DFT results

formula	case	method	remark	result
atomic fluorine occupying a subsurface interstice of silicon/titanium-terminated Ti$_{5}$Si$_{3}$(0001)	2.1 F atoms/nm², lowest-energy site 2.15–4.3 Å below the surface	r2SCAN+rVV10 on rescaled rev-vdW-DF2 geometries	the same calculation in rev-vdW-DF2 missed its lab check on pure metals; the slab may have a lower magnetic state	F absorption energy relative to gas-phase HF − ½ H$_{2}$ (negative = exothermic) -1.66 eV
atomic nitrogen incorporated interstitially just below the (10$\bar{1}$1)-oriented Ru surface	N areal density 1.5 nm⁻², energetically preferred site in the top 2.15 Å of the solid	r2SCAN+rVV10 on rescaled rev-vdW-DF2 geometries	the same calculation in rev-vdW-DF2 missed its lab check on pure metals	E$_{abs}$ = E(host + N) − E(host) − [E(NH$_{3}$, gas) − 3/2 E(H$_{2}$, gas)] 1.89 eV; E − E(N on surface) 2.19 eV
interstitial H in the subsurface region of the Si/Ti-terminated C54 TiSi$_{2}$(131) surface	with a < b < c, H at 1.4 atoms/nm², most stable configuration 2.15–4.3 Å beneath the surface	r2SCAN+rVV10 on rescaled rev-vdW-DF2 geometries	the same calculation in rev-vdW-DF2 missed its lab check on pure metals	absorption energy of H relative to ½ H$_{2}$(g) (negative = exothermic) 0.43 eV; E − E(H on surface) 0.73 eV
atomic oxygen occupying a subsurface interstice of aluminum/rhodium-terminated RhAl(110)	O areal density 1.3 nm⁻², energetically preferred site in the top 2.15 Å of the solid	r2SCAN+rVV10 on rescaled rev-vdW-DF2 geometries	the same calculation in rev-vdW-DF2 missed its lab check on pure metals	reaction energy for H$_{2}$O(g) → O(absorbed) + H$_{2}$(g) (negative if exothermic) 2.87 eV; E − E(O on surface) 3.55 eV
atomic oxygen occupying a subsurface interstice of nickel/silicon-terminated NiSi(010)	axis order b < a < c, 1.7 nm⁻² of O, most stable site (depth 2.15–4.3 Å)	rev-vdW-DF2	this method missed its lab check on pure metals; metastable, as a structure with a displaced host atom lies lower	reaction energy for H$_{2}$O(g) → O(absorbed) + H$_{2}$(g) (negative if exothermic) 2.13 eV; E − E(O on surface) 3.30 eV